DFT results

With r2SCAN, we obtain for spinel cadmium aluminum oxide (strained +4.5% in shear between [110] and [001]) an E$_{strained}$ − E$_{unstrained}$ of 7.020 meV/atom and a shear stress of 4.777 GPa.
Calculations on tetragonal ordered Cd$_{0.5}$Zn$_{0.5}$O in No. 115 with PET-OMAD-S (machine-learned potential) yield an elastic stiffness constant C$_{44}$ of 37.00 GPa, an isotropic Poisson ratio (VRH) of 0.399, a longitudinal wave velocity of the polycrystalline aggregate of 4.983 km s⁻¹, a transverse acoustic velocity v$_{T}$ in polycrystalline form of 2.042 km s⁻¹ and a Debye characteristic temperature from elastic data of 286.8 K.
Calculations on TbRu2B2 in I4/mmm with r2SCAN (remark: without LO-TO splitting) yield a maximum zone-center phonon frequency (no LO-TO splitting) of 585 cm⁻¹.
Calculations on Ti2Mo2SSe7 in P3m1 with rVV10 yield a formation energy per atom of -0.80 eV/atom.
Calculations on BaSrHf₃S₈ in Cm with PBEsol (remark: doubtful) yield a CBM effective mass of 0.66 m_0.
With WC, we obtain for SrSnO2 in Pmmn (remark: doubtful) a CBM effective mass of 0.76 m_0.
With PBEsol, we obtain for orthorhombic bismuth orthoniobate in No. 36 (uniaxial strain ∥ [010]: +2.25%, transverse dimensions constant) a frequency of the lowest Γ-point optical mode (negative values denote imaginary frequencies) of -96.36 cm⁻¹, a direction-averaged optical dielectric constant of 6.526 and a mean long-wavelength refractive index of 2.555.
With rVV10, we obtain for 1T-VSe2 in P-3m1 a cell volume per atom of 20.8 Å3/atom.